baddeleyite-type HfO₂, In–vacancy complex (InHf–VO), on O bonded to 3 Hf at 2.08 Å on average, magnetization 0 μB per cell at charge -1 and 1 μB per cell at charge -2 by DFT-r2SCAN (remark: one charge would lose its carrier to a band; from an extrapolated curve; such values missed their lab check) => relaxation energy in charge state -2, from the equilibrium geometry of charge state -1 0.72 eV, Huang–Rhys factor on the q = -2 potential energy surface, starting from the q = -1 structure 19
bare Cu(111), reaction HfCp(NMe2)3 → C11H22HfN3* + H* (by C-H scission; HfCp(NMe2)3 = (cyclopentadienyl)tris(dimethylamido)hafnium) at a full inhibitor layer of ethanethiol (bound by EtSH → C2H5S* + ½ H2; 6.1 per nm²), less one molecule per cell,, 1.48 nm² cell by r²SCAN+rVV10 (remark: not checked against measurements; a product has no bond to the surface, and might desorb; the inhibitors move aside, over an unknown barrier) => energy of the adsorbed products relative to the separated reactants 0.26 eV